Simulation summary

[HSE06] SnSi₄Ge₂C in Cm (remark: doubtful: it includes the strain energy of another functional's geometry): alloy formation enthalpy from the Cm parent compounds SnSi₆C and SnGe₆C = 8.366 meV/atom
[HSE06] SnSi₃Ge₃C in Cm (remark: doubtful: it includes the strain energy of another functional's geometry): alloy formation enthalpy from the Cm parent compounds SnSi₆C and SnGe₆C = 30.16 meV/atom